Task: estimate the PBEsol on r2SCAN+rVV10 geometries result for a freestanding (101)-oriented ZrO2 thin film 8 cation layers thick, cut from the ferroelectric orthorhombic Pca2_1 phase (polar axis along c, 1×2 supercell, 1 O²⁻ transferred from the negative to the positive surface per 74 Å²) (remark: not checked against measurements; the bare film is only metastable).
Answer: energy change ΔE on adding charges to the faces of the bare film, per pair (negative if exothermic) -1.537 eV

Q: What does CCSD(T)//ωB97X-D3(BJ) give for the protonolysis reaction InCl3 + CH3C(O)OH → In(CH3C(O)O)Cl2 + HCl in the gas phase (remark: the same calculation in ωB97M-V missed its lab check on activation energies; its basis overbinds saddles with such heavy atoms, so the barrier is probably too low)?
A: The activation enthalpy at 298 K relative to the separated reactants on the singlet surface is -18.4 kJ/mol.

Q: What does PBEsol ΔSCF on HSE06 geometries give for an O atom (bonded to 2 Si at 1.63 to 1.64 Å with an angle of 151°; 2.0 Å from the defect's centre; 0.1 Å into the Si from the Si/SiO2 interface at the channel's lower face) at a Si dangling bond (backed by two Si and one O) with added F (charge 0; at the Si/SiO2 interface at the channel's lower face) in a stack of HfO2/SiO2 on Si(001) (model 2) (remark: atoms' shifts narrowly missed their lab check; one small model of the interface; includes this model's interface dipole)?
A: The shift in the oxygen 1s binding energy from its average in the interior of the amorphous SiO2 on the channel's upper face in the structure without the defect is -1.20 eV, the initial-state effect on the O 1s core-level shift relative to the mean O 1s line of pristine amorphous SiO2 on the channel's upper face is -0.24 eV and the ΔEFS(O 1s) relative to the mean line in defect-free amorphous SiO2 on the channel's upper face is -0.96 eV.

Task: estimate the r²SCAN result for a Si-O• centre near the interface of SiO2 on Si(001), model 3 (5.3 Å into the amorphous SiO2 from interface 1, total charge 0, reaction: O-H → bare O + H on a nearby anion) (remark: one path at one site in one model; not checked against measurements).
Answer: Ea (forward) 2.89 eV, activation energy of the reverse reaction 0.45 eV and reaction energy, ΔE 2.44 eV

Task: estimate the HSE06 result for a Sc_Hf-Ti_Hf pair in ferroelectric orthorhombic hafnium dioxide (charge 0, spin 1/2, about C1 symmetry, nucleus: O with 3 Hf at 2.13 to 2.21 Å and 1 Ti at 2.28 Å, 2.61 Å from the atom with the most spin) (remark: a lower, rearranged state exists; the electron may be partly the host's own).
Answer: PAW-sphere p spin population of the atom 0.034 electrons

Q: What does HSE06 give for Mg on In's site next to Mg on In's site in bixbyite In2O3 (space group Ia-3) (charge -1, spin 1/2, on the In site with 6 O at a mean 2.18 Å and the In site with 6 O at a mean 2.19 Å, about C1 symmetry, nucleus: O with 1 Mg at 2.10 Å and 3 In at 2.17 to 2.24 Å, 2.62 Å from the atom with the most spin) (remark: this charge is never the stable one)?
A: The PAW-sphere p spin population of the atom is 0.080 electrons.

Q: What does transition-state theory on rev-vdW-DF2//r2SCAN+rVV10 give for the reaction BH2* → BH* + H* (decomposition of an adsorbed fragment; the group's H moves to a surface Si atom that is three or more bonds from its site, and its B atom bonds to a surface Si atom that is two bonds from its site) at two neighbouring rebonded atoms at a step's foot (Si-BH2 and Si-H) on otherwise clean Si(001)-2×1 with rebonded SB steps (4.73 nm² cell) (remark: r2SCAN+rVV10 missed its lab check on barriers; a bare dimer is flat rather than buckled in some state; a spin crossing wasn't calculated; its electronic state is in doubt; the steps were kept buckled, though a level form with spins is lower in some methods; the surface rearranged as it relaxed)?
A: The log10(k/s⁻¹) at 400 °C is -2.3, the log10(k/s⁻¹) at 600 °C is 1.3, the log10(k/s⁻¹) at 800 °C is 3.6 and the log10(k/s⁻¹) at 1000 °C is 5.2.

Q: What does r2SCAN ΔSCF give for a vacancy of Ge next to a vacancy of O in α-quartz GeO2 (space group P3121) (charge -2, atom: Ge with 4 O at 1.68 to 1.81 Å, 3.0 Å from the defect) (remark: such values missed their lab check)?
A: The screening contribution to the Ge 2p binding-energy shift with respect to the pristine crystal is -0.05 eV.

Q: What does r²SCAN give for (111) cleavage through a layer of interstitial H in Ir (iridium) (space group #225) (31.27 H atoms/nm² (2 per primitive in-plane cell), charge-neutral supercell, cleaved between atomic layers 2.22 Å apart) (remark: the guests by themselves already part the crystal)?
A: The traction at a rigid opening displacement of 0.25 Å is 0.79 GPa, the traction at a rigid opening displacement of 0.45 Å is 1.10 GPa, the traction at a rigid opening displacement of 0.58 Å is 1.13 GPa, the traction at a rigid opening displacement of 0.65 Å is 1.13 GPa, the traction at a rigid opening displacement of 0.9 Å is 0.99 GPa and the traction at a rigid opening displacement of 1.4 Å is 0.59 GPa.

Q: What does PBEsol on rescaled r2SCAN geometries give for vacancy-trapped iodine in Al (aluminum) (space group #225) (I neighboring 12 Al, incl. vacancy formation, μ_I from HI with H2 as product) (remark: not checked against measurements)?
A: The heat of solution without zero-point correction is 2.43 eV and the energy of solution corrected for zero-point vibrations using r2SCAN frequencies is 2.44 eV.

Q: What does ωB97M-V/SMD//B3LYP-D4 give for the aqueous cleavage of the Si-O bond of SiF3-OGe(OH)3 (a cluster model of SiGe's oxide) by water (helped by H3PO4) (3 further explicit waters, etchant at 1 mol/L, associative path) (remark: this method missed its lab check)?
A: The relative Gibbs energy of the post-reaction complex (25 °C, separated reactants as zero) is 26.6 kJ/mol.

Q: What does BEEF-vdW on rev-vdW-DF2 geometries give for an ordered monolayer of the carboxylic acid C13H23F3O2 (R-COOH → RCOO* + ½ H2, R = 12,12,12-trifluorododecyl) on pristine (111) facet of Ni (packing density 3.21 molecules/nm², 1 per supercell) (remark: not checked against measurements; uncertain by about 0.2 μB)?
A: The change in slab spin moment due to the molecular overlayer (ferromagnetic state) is 0.2 μB per molecule.